DFT results

| Formula | Symmetry | Case | Functional | Remark | Result |
|---|---|---|---|---|---|
| cubic TiN | Fm-3m, No. 225 | self-supporting film (orientation (100), thickness 0.64 nm), 3 atomic layers, with 5.6 H atoms/nm² adsorbed in an ordered layer on the top face, 300 K, current along [001] | RPBE on rescaled r2SCAN geometries | not checked against measurements | ballistic conductance per width 7.02 G₀/nm; ballistic conductance per cross-sectional area 0.848 ×10¹⁵ S/m²; ratio to the bulk's ballistic conductance per area 0.772; ratio to the bulk's conductivity (at the same constant relaxation time) 0.673; ratio to the clean film's ballistic conductance (along the same crystal direction) 0.804 |
| Pca2₁ Hf0.5Zr0.5O2 with 18.8% In on cation sites, compensated by vacancies on 4.69% of O sites | - | stress-free, one quasi-random Hf13Zr13In6O61 cell, lowest unconstrained path found for polarization reversal in 32 formula units | HSE06 on r2SCAN+rVV10 geometries | not checked against measurements; the polar phase is strongly distorted; a more distorted form of the stress-free polar phase is lower; its saddle is one of uniform reversal | switching barrier 32.5 meV per formula unit |